Task: estimate the DFT (r2SCAN) result for V2(CN2)N2 in Cmc21.
Answer: max. atomic moment 0.84 μB, magnetic polarization J 0.20 T, absolute spin polarisation at the Fermi level 99 % and energy by which FM order is favored over the best competing order 50 meV per magnetic atom

Q: What does r2SCAN+rVV10 give for TiHfSbTe6 in P-1 (NSP calculation)?
A: The ρ is 6.74 g/cc, the atomization energy per atom is 3.87 eV/atom and the density of states at the Fermi energy is 0.242 per eV per atom.